crystal; space group; theory; result
Rb2SrZrSe4; P2/m, #10; r2SCAN+rVV10; volume per atom 30.6 Å3/atom
Rb2FeIF6; I4/mmm, #139; DFT-HSE06; calculated band gap 3.23 eV